{"formula": "Pd₄Zn₂AgSn", "sg": "P4/mmm, #123", "case": "on the lattice of Pd4Zn2InSn", "xc": "GAM", "DOS within ~0.2 eV of E_F [states/eV per atom]": 0.418}
{"formula": "PtTe", "sg": "R3̄m, #166", "case": "-2.4% uniaxial strain along [1-100]", "xc": "rVV10", "DOS within ~0.2 eV of E_F [states/eV per atom]": 0.515, "average band velocity magnitude at E_F [10⁵ m/s]": 7.286, "strain energy E_s [meV per atom]": 3.542, "axial stress under uniaxial loading (tensile positive) [GPa]": -1.887}
{"formula": "Zr₄CN", "sg": "Cmmm, #65", "case": "+1% biaxial strain in the (010) plane", "xc": "optB86b-vdW", "DOS within ~0.2 eV of E_F [states/eV per atom]": 0.632, "strain energy E_s [meV per atom]": 3.369, "half-trace of the in-plane stress tensor (compression negative) [GPa]": 3.442}
{"formula": "Cu₄SnSb", "sg": "P4/mmm, #123", "xc": "DFT-PBEsol", "DOS within ~0.2 eV of E_F [states/eV per atom]": 0.330}